Compound	Space group	Functional	Remark	Total-energy difference E − E(ordered Pn-3m) [meV per atom]
Sn3InNi2	P-4m2, no. 115	HSE06	doubtful: it includes the strain energy of another functional's geometry	0.979
PbSn3Au2	P-4m2, no. 115	PET-OMat-S (machine-learned potential)	-	-7.481